Simulation summary

crystal	space group	system	theory	remark	result	experiment
Hf₄Mg₂CN	P-3m1	-	MACE-MPA-0 (machine-learned potential)	-	G_Hill 30.03 GPa; E_Hill 80.87 GPa; single-crystal elastic constant C11 155.6 GPa; single-crystal elastic constant C12 82.15 GPa; single-crystal elastic constant C13 43.55 GPa; single-crystal elastic constant C33 146.9 GPa	-
AuO2F6	P-1	at 3 GPa	rev-vdW-DF2	-	total magnetic moment per atom 0.11 Bohr magnetons per atom	-
Li₂KCsS₂	P4mm	-	PBEsol	-	single-crystal elastic constant C13 14.10 GPa; single-crystal elastic constant C33 24.24 GPa; single-crystal elastic constant C44 9.57 GPa; isotropic Poisson ratio (VRH) 0.240; polycrystalline longitudinal sound velocity 3.667 km s⁻¹; aggregate shear-wave velocity V_S 2.145 km s⁻¹	-
GaCu₂BSe₄	I-4	-	PBEsol	doubtful	ε_s 12.5	-
AlInLi₂Se₄	I-4	-	WC	-	directionally averaged hole effective mass (harmonic mean) 0.598 m0; highest Gamma-point phonon wavenumber of the calculated cell 373.4 1/cm	-
SnNbS₂Se₂	P-3m1	+2.4% equibiaxial strain in (0001)	rVV10	-	min. optical phonon freq. at Γ (imag. as negative) 31.36 1/cm	-
Sn₂Si₃	R3m	-	r²SCAN	-	E_f 0.15 eV/atom	-
Cu₂LuBaGe₂	P-3m1	-	PBEsol	-	bulk modulus 71 GPa	-
TiHf₂Si₆	C222	-	HSE06	doubtful: it includes the strain energy of another functional's geometry	E_f -0.50 eV/atom	-
InZn₃LaEu	P3m1	-	PBEsol	-	DOS near E_F (about ±0.2 eV) 1.349 states/eV per atom; spin polarization around the Fermi energy 37.70 %; G_Hill 23.75 GPa; E_Hill 59.72 GPa; single-crystal elastic constant C11 112.1 GPa; single-crystal elastic constant C12 32.25 GPa	-
Zr₃Cd₂O₈	C2/m	-	r²SCAN	-	calculated min. direct gap 3.929 eV	-
Sn₃ZrS₆Se₂	R-3m	with the lattice vectors of TiSn₃S₆Se₂	evGW0@r2SCAN	-	calculated E_g 1.34 eV	-
PtPdNbTi₃	I4/mmm	-	PBEsol	-	E_f -0.52 eV/atom	-
AgNa2LaI6	R3	-	PBEsol	doubtful	directionally averaged hole effective mass (harmonic mean) 1.765 m0	-
Ga₂ZnMgBa	I-4m2	uniaxial [110] strain of +2%	r²SCAN	-	DOS near E_F (about ±0.2 eV) 0.419 states/eV per atom; strain-induced change in total energy 2.039 meV/atom; uniaxial stress (tension positive) 1.322 GPa	-
Ti2Cu3Ga	P4/mmm	on the lattice of Ti2Ru3Ga	r2SCAN+SOC	-	total magnetic moment per atom 0.26 Bohr magnetons per atom	-
InZr₂N	P6₃/mmc	uniaxial [0001] strain of +0.75%	PBEsol	-	volume 17.1 A^3/atom	-
zinc-blende BeSe	F-43m	-1.2% biaxial strain in the (111) plane	r²SCAN	-	min. optical phonon freq. at Γ (imag. as negative) 498.5 1/cm	-
Al₅As₂P₃	R3m	(0001)-plane biaxial strain: +1.5%, cell clamped out of plane	HSE06	-	calculated E_g 2.05 eV	-
AlZnScO₄	R3m	-3.6% uniaxial deformation along [0001], cell otherwise fixed	HSE06	-	calculated min. direct gap 5.337 eV	-
Zn₃BeTe₄	P-43m	-0.75% equibiaxial strain in (111)	PBEsol	-	strain-induced change in total energy 1.164 meV/atom; mean in-plane normal stress in the tension-positive convention -0.870 GPa	-
Sn₂Sc₆O	Fm-3m	-	r²SCAN	-	DOS near E_F (about ±0.2 eV) 1.230 states/eV per atom	-
SeS	P1	+3% equibiaxial strain in (010)	r2SCAN+rVV10	doubtful: it relaxed to a cell whose proportions differ from the given one's by over 8%	volume 25.9 A^3/atom	-
PdPtZr₂Si₂	Pmn2₁	-	r²SCAN	-	bulk modulus 184 GPa	-
HfAgCsF₆	P312	shear strain of +4.5% between the [1-100] and [11-20] directions	vdW-DF-cx	-	calculated min. direct gap 3.503 eV	-
LiMgBN2	I-4m2	-	r²SCAN	-	volume 12.5 A^3/atom	-
zinc-blende BeS	F-43m	+2% biaxial strain in the (111) plane	DD-r2SCANH	-	calculated E_g 4.64 eV	unstrained BeS (F-43m): band gap 5.5 eV
Sc3RuAg2	P4/mmm	+1% uniaxial strain along [001]	PET-OMat-S (machine-learned potential)	-	volume 19.1 A^3/atom	-
YLaO₃	R-3	-	PBEsol	-	bulk modulus 125 GPa	-
CdZn₃O₂S₂	C2	-	HSE06	-	volume 16.5 A^3/atom	-
delafossite CuScO₂	R-3m	-	HSE06	-	unit-cell parameter a 3.223 Å; unit-cell parameter c 17.05 Å; ρ_calc 4.563 g/cm^3; average distance from each atom to its closest neighbor 1.903 Å	a = 3.22, c = 17.099 Å (delafossite)
NiHfGe₂	P4/nmm	-	HSE06	-	calculated E_g 0.00 eV	-